HISS run on near-interfacial interstitial H in a stack of nitrided SiO2 on the polar faces of 4H-SiC, 1.0 Å into the amorphous SiO2 from interface 2, the C face, (000-1), of 4H-SiC against nitrided SiO2, bonded to 1 O at charge +1, bonded to 1 O at charge -1 (remark: one site in one model; shallow levels aren't counted; the H stays a proton, with its electrons on the stack's own atoms) finished: stable charge state q at EF = EV (4H-SiC) = 1 e, thermodynamically stable charge state with the Fermi level at the 4H-SiC CBM = -1 e